Calculated properties

ZrSnS4, sheet | DFT-r2SCAN (remark: doubtful: it includes the strain energy of another functional's geometry) | formation energy from the elements: -1.1 eV atom⁻¹
Cs2RbLaCl6 (space group Fm-3m, #225) | r2SCAN+rVV10 (remark: doubtful: it includes the strain energy of another functional's geometry) | formation energy from the elements: -2.5 eV atom⁻¹